Compound & Symmetry & Theory & Bulk modulus B$_{0}$ [GPa] \\
\hline
Ga$_{2}$InO$_{6}$Sc & #164 & SevenNet-l3i5 (machine-learned potential) & 171 \\
Al$_{4}$AsIn$_{8}$P$_{10}$Sb & #8 & PET-OMat-S+D3(BJ) (machine-learned potential) & 67 \\
Al$_{4}$As$_{4}$GaSb & #160 & PET-MAD-S 1.6 (machine-learned potential) & 63 \\
As$_{2}$AuBa$_{2}$Pt & #187 & PET-MAD-S 1.6 (machine-learned potential) & 59 \\
BaO$_{6}$SnSrTi & #216 & DFT-r2SCAN & 173 \\
NbSn$_{2}$Ta$_{3}$Zr$_{2}$ & #6 & PET-MAD-S 1.6 (machine-learned potential) & 129 \\
C$_{3}$Si$_{2}$Sn & #36 & DFT-r2SCAN & 196 \\
GeSi4C4Sn & R3m & GFN1-xTB (tight binding) & 150 \\